Within r2SCAN+rVV10, the band of the C-C stretch of CH bonded to two C and Ru (mixed with the bend of CH bonded to two C and Ru; the higher in wavenumber of 2 such; 2 modes per cell) at the reacting site after the step O-H* + RuCp2 → O-Ru(C5H5)* + CpH on OH-terminated α-cristobalite SiO2(101) with 4.9 single Si-OH groups per nm² (slab model with a cell area of 1.6 nm²) (remark: not checked against measurements; the product may have lower forms) is found to have an infrared intensity (per cell, field normal to the surface) of 0.6 km/mol. the amorphous phase of Ni36Al24O40 (melt-quench amorphous model, starting magnetic order ferromagnetic) was studied in DFT-PBEsol (remark: its elements have begun to separate, so it may depend on the cell's size; one sample has a void; a learned potential made the glass), where its typical distance from Al to the nearest Al equals 2.82 Å, its typical distance from Al to the nearest Ni equals 3.06 Å, its typical distance from Al to the nearest O equals 1.75 Å, its typical distance from Ni to the nearest Ni equals 2.32 Å, its typical distance from Ni to the nearest O equals 1.98 Å and its typical distance from O to the nearest O equals 2.56 Å. An O atom (bonded to 3 In; 2.27 Å from the defect) at an O vacancy (charge +2; the missing O was bonded to 3 In and 1 Zn; nearest metals Zn at 2.1 Å, In at 2.3 Å, In at 2.4 Å, In at 2.6 Å and Ga at 3.8 Å) in amorphous indium gallium zinc oxide with an atomic ratio of In:Ga:Zn = 3:1:1 was studied in HSE06 on r2SCAN geometries (remark: such values missed their lab check; a learned potential made the glass), where its quadrupole coupling C_Q of ¹⁷O equals 6.05 MHz. Within rev-vdW-DF2 on r2SCAN+rVV10 geometries, the reaction Nb-O + CH3OH → Nb-OCH3 + H-O of one molecule with one Nb-O bond in amorphous Nb2O5 (at one 2.05 Å bond picked for a low transition state, with the attacked Nb bonded to 6 O, and the leaving O to 2 Nb at an angle of 135° to the bond) (remark: the same calculation in r2SCAN+rVV10 missed its lab check on reaction energies; a learned potential made the glass; the search is unsure in glasses with a metal; the attacked bond doesn't fully break) is found to have a reaction energy (from the free gas and the empty glass, negative if favourable) of 0.09 eV. Within RPBE on rescaled r2SCAN geometries, the B-O pair (interstitial B and interstitial O) in Ru in P63/mmc (96-site supercell) (remark: not checked against measurements; may not be converged with the cell's size; only an order of magnitude, with no vibrational entropy) is found to have a log10 of the equilibrium pairing constant (the pairs' concentration over the product of the lone atoms', all per host atom, in dilute solution at 100 °C) of 1.7 and a log10 of the equilibrium pairing constant (the pairs' concentration over the product of the lone atoms', all per host atom, in dilute solution at 400 °C) of 1.4. Within PBEsol on HSE06 geometries, a Ru-for-Zr substitution (Ru(Zr)) in monoclinic zirconia (charge +1, spin 3/2, about C1 symmetry, nucleus: Ru with 6 O at 1.87 to 2.06 Å, part of the defect and with the most spin) (remark: not checked against measurements) is found to have a quadrupole coupling eQVzz/h of ¹⁰¹Ru of 51.0 MHz. A Ga atom (bonded to 6 O at 1.87 to 2.07 Å) in amorphous Ga2O3 (defect-free, quenched sample 6) was studied in r2SCAN with semicore states (remark: such values missed their lab check; a learned potential made the glass), where its quadrupole coupling C_Q of ⁷¹Ga equals -11.7 MHz. an N dangling bond (backed by two Si) with added H near the interface of Si3N4 on the polar faces of Al0.25Ga0.75N (d = 2.8 Å into a-Si3N4 from the metal-polar (0001) Al0.25Ga0.75N interface (#1)) was studied in DFT (r2SCAN) (remark: one site in one model; a lower structure may be missing; not checked against measurements), where its binding energy (positive if bound) relative to a free H atom (charge 0 before and after) equals 4.71 eV, its binding energy (positive if bound) relative to a free H atom (Fermi level at mid-gap of Al0.25Ga0.75N) equals 4.27 eV and its binding energy (positive if bound) relative to a free H atom (Fermi level at the CBM of Al0.25Ga0.75N) equals 2.82 eV. Si on Ga's site with added H near the interface of Si3N4 on the polar faces of GaN (in the GaN, 5.9 Å away from interface 1 with Si3N4, gallium face (0001)) was studied in DFT (r2SCAN) (remark: one site in one model; the passivant doesn't stay bonded at the defect; not checked against measurements), where its binding energy (positive if bound) relative to a free H atom (charge +1 before and after) equals 0.11 eV, its binding energy (positive if bound) relative to a free H atom (Fermi level at the VBM of GaN) equals 2.27 eV and its binding energy (positive if bound) relative to a free H atom (Fermi level at mid-gap of GaN) equals 1.09 eV. Within HSE06-D3(BJ)//r2SCAN+rVV10, the reaction I* + H* → HI(g) (recombinative desorption) at the two atoms of one dimer (Ge-I and Ge-H) on clean Ge(001)-(2×1) apart from the reaction site (2.56 nm² simulation cell) (remark: not checked against measurements) is found to have a reaction energy (to the separated products) of 2.28 eV. C on Si's site near the interface of nitrided SiO2 on 4H-SiC(11-20) (0.9 Å into the 4H-SiC from interface 1, at a site bonded to 1 C + 2 N + 1 O) was studied in hybrid DFT (HSE06) (remark: one site in one model; this method missed its lab check; includes rebonding), where its vertical level above valence band of 4H-SiC (charge +1 to 0) equals 1.80 eV, its relaxation energy after the vertical transition (charge +1 to 0) equals 1.79 eV and its mass-weighted displacement ΔQ between the charge states (+1/0) equals 3.0 amu^½ Å. Within DFT (r2SCAN), an Sb atom inserted into amorphous W50Si20N30 (initial guess: largest voids, structure relaxed, mean across sites) (remark: this method missed its lab check; a learned potential made the glass; a lower path may be missing; other atoms move most in some hops; single hops understate the barrier to diffusion) is found to have a barrier of the easiest single hop of 1.63 eV. A complex of As on a lattice site and Zn on a lattice site (As(Si)–Zn(Si)) in silicon (total spin moment of 1 μB in the 0 charge state and 0 μB in the -1 charge state) was studied in r2SCAN + one-dimensional multiphonon theory with HSE06 coupling (remark: less sure for a partly filled level; depends on the cell's size; from an extrapolated curve; other routes probably dominate; such values missed their lab check badly, and real capture can be far faster), where its direct multiphonon capture cross-section at 300 K (electron capture at charge 0) equals 8.1e-24 cm² and its direct multiphonon capture cross-section at 300 K (hole capture at charge -1) equals 5.7e-15 cm². B on Al's site next to S on N's site in wurtzite AlN in P63mc (in its lowest form at each charge) was studied in DFT (r2SCAN) (remark: not checked against measurements), where its lowest principal value of the elastic dipole (positive if it expands the crystal) (charge +1, Fermi level at the valence band top) equals -2.8 eV, its middle principal value of the elastic dipole (positive if it expands the crystal) (charge +1, Fermi level at the valence band top) equals 2.2 eV and its highest principal value of the elastic dipole (positive if it expands the crystal) (charge +1, Fermi level at the valence band top) equals 8.8 eV. Within optB88-vdW//rev-vdW-DF2, CH3C(CH)NC(CH2)NC(CH2)CH3 adsorbed on the Al/Cu-terminated (001) surface of η2-CuAl, indexed with b < c < a (remark: the same calculation in rev-vdW-DF2 missed its lab check) is found to have a formation energy (against CH4(g), NH3(g) and H2(g)) of 6.79 eV. Within rev-vdW-DF2, the band of the N-H stretch of NH bonded to three Ti (7 modes per cell) at the reacting site before the step N-H* + MoO2Cl2 → N-MoO2Cl* + HCl on TiN(111) with a full layer of NH in place of the next N layer (slab model with a cell area of 0.9 nm²) (remark: an idealized termination) is found to have a mean length of the stretching bonds of 1.025 Å. Mo(CH3NCH2) adsorbed on Si-terminated Mo3Si(110) precovered with 17.7 Si per nm² (1.35 nm² cell) was studied in r2SCAN+rVV10//rev-vdW-DF2 (remark: the same calculation in rev-vdW-DF2 missed its lab check on clean surfaces; the surface itself rearranges; the search may have missed a lower arrangement of the layer), where its formation energy (against Mo(s), CH4(g), NH3(g) and H2(g)) equals 1.78 eV and its change in adsorption energy from the clean surface (positive if weaker) equals -0.72 eV. Within r2SCAN+rVV10//rev-vdW-DF2, the reaction Si2Cl6* → 2 SiCl3* on Ni/Si-terminated NiSi(111) precovered with 0.6 iPr-dad per nm² (1.54 nm² cell, iPr-dad: 1,4-diisopropyl-1,4-diazabutadiene) (remark: the same calculation in rev-vdW-DF2 missed its lab check on clean surfaces' barriers; only an estimate, as no saddle converged) is found to have an activation barrier from the adsorbed reactant of 0.47 eV and an energy of the transition state relative to the gas-phase reactant of -0.22 eV. An O atom (neighbours Ga at 1.85 Å (which has 5 O), Ga at 1.90 Å (3 O), Zn at 1.97 Å (5 O); 3.24 Å from the defect) at an O vacancy (charge 0; the missing O was bonded to 3 Ga; nearest metals Ga at 1.5 Å, Ga at 1.7 Å, Ga at 2.9 Å, Ga at 3.0 Å and Zn at 3.5 Å) in amorphous Ga-Zn-O with Ga:Zn = 5:1 was studied in HSE06 on r2SCAN geometries (remark: such values missed their lab check; a learned potential made the glass), where its quadrupole coupling C_Q of ¹⁷O equals 5.91 MHz and its field-gradient asymmetry η equals 0.39. An O atom (bonded to 2 In and 1 Ga; 2.87 Å from the defect) at an O vacancy with one H 2.8 Å away (charge -1; as H on metal; the missing O was bonded to 4 In; the metals nearest to the vacant site are In at 1.7 Å, In at 2.0 Å, In at 2.2 Å, In at 2.4 Å and Ga at 3.4 Å) in amorphous indium gallium zinc oxide with an atomic ratio of In:Ga:Zn = 3:2:1 was studied in DFT (r2SCAN) (remark: not checked against measurements; a learned potential made the glass; it may ionize in a larger cell; metals trap two of the electrons, and in HSE06 such forms are almost never as stable as charge +1; without the cell's charged background, about 0.2 eV higher per unit of positive charge; with the core hole its sign may differ), where its initial-state O 1s binding-energy shift (relative to its element's mean in the defect-free film) equals -0.62 eV and its initial-state O 1s binding-energy shift (relative to the same atom without the defect) equals -0.10 eV. Within HSE06 on r2SCAN geometries, an O atom (bonded to 1 In and 2 Zn; to 1 In and 3 Zn without the defect; 2.52 Å from the defect) at an O vacancy (charge +2; the missing O was bonded to 2 In and 1 Ga; nearest metals Ga at 1.8 Å, In at 2.4 Å, In at 2.6 Å, Zn at 3.2 Å and In at 3.5 Å) in amorphous indium gallium zinc oxide with an atomic ratio of In:Ga:Zn = 5:1:6 (remark: such values missed their lab check; a learned potential made the glass; the sign means little, as η is near 1) is found to have a quadrupole coupling C_Q of ¹⁷O of 5.14 MHz. Within r2SCAN on HSE06 geometries, a complex of a C-for-B substitution and a Mg-for-B substitution (C(B)–Mg(B)) in boron nitride in F-43m, #216 (charge +1, spin 1/2, about Cs symmetry, nucleus: N with 3 B at 1.50 to 1.51 Å and 1 Mg at 1.83 Å, 3.02 Å from the atom with the most spin, mean of 2 alike) (remark: in a test radical the isotropic part was over 25% off the all-electron value) is found to have an isotropic ¹⁴N hyperfine coupling a of 2.14 MHz and an axial ¹⁴N hyperfine coupling b (A∥ = a + 2b) of 2.59 MHz. A surface Hf atom (bonded to 6 O, and to F of the adsorbate; 1.4 Å below the adsorbate-free surface's top heavy atom; one of 2 alike) beside intact adsorbed SiF4 on clean (-111)-oriented monoclinic HfO2 surface (surface coverage 0.76 nm⁻²) was studied in r2SCAN on r2SCAN+rVV10 geometries (remark: at best metastable, as a reacted form is lower), where its Bader charge of Hf (ground state) equals 2.65 e, its Bader charge of Hf (with the core hole, counting its charge) equals 2.80 e and its range of the initial-state Hf 4f7/2 shifts over the like atoms (highest less lowest) equals 0.11 eV. Within DFT (r2SCAN), Bi on Al's site in ScAl7N8 in Cm (an ordered alloy, on the 2a site with 4 N neighbours at a mean 1.91 Å) is found to have a Bader charge of the Bi atom (defect charge +2) of 1.90 e, a Bader charge of the Bi atom (defect charge +1) of 1.60 e, a Bader charge of the Bi atom (defect charge 0) of 1.42 e, a Bader charge of the Bi atom (defect charge -1) of 0.93 e and a Bader charge of the Bi atom (defect charge -2) of 0.43 e.